First-principles data

| Compound | Symmetry | Functional | MLIP equilibrium volume V_0 [Å³ per atom] | Formation energy from geometry optimization with a machine learning interatomic potential alone [eV atom⁻¹] | Energy above hull after MLIP-only relaxation [meV atom⁻¹] |
|---|---|---|---|---|---|
| NiPPd | #129 | the learned potential PET-OMATPES, at its own relaxed structure and not DFT's | 12.81 | -0.493 | 10 |
| BeB2O4 | P21 | a learned potential, which relaxed it where DFT didn't | 8.77 | -2.729 | 102 |
| Li3Lu3O12Te2 | #1 | a learned potential, which relaxed it where DFT didn't | 11.00 | -2.602 | 52 |
| Be2SZr | #129 | a learned potential, which relaxed it where DFT didn't | 13.05 | -0.864 | 135 |
| CrISe | #156 | a learned potential, which relaxed it where DFT didn't | 25.02 | -0.598 | 47 |
| Cl2OsTh2 | #164 | the learned potential PET-MAD, at its own relaxed structure and not DFT's | 29.72 | -1.561 | -123 |
| BaN4P2 | #46 | the learned potential PET-MAD, at its own relaxed structure and not DFT's | 13.31 | -1.061 | -361 |
| AuBNa2O4 | #15 | a learned potential, which relaxed it where DFT didn't | 16.34 | -1.583 | 125 |
| Cu2O4V | #227 | a learned potential, which relaxed it where DFT didn't | 10.24 | -1.466 | 61 |
| ClFeLaNaO3 | #129 | the learned potential PET-OMATPES, at its own relaxed structure and not DFT's | 14.85 | -2.448 | 100 |
| Na6Mn5Te8 | C2 | a learned potential, which relaxed it where DFT didn't | 31.09 | -0.792 | 53 |
| Eu2O12S3 | #155 | the learned potential PET-OMATPES, at its own relaxed structure and not DFT's | 18.16 | -2.074 | 36 |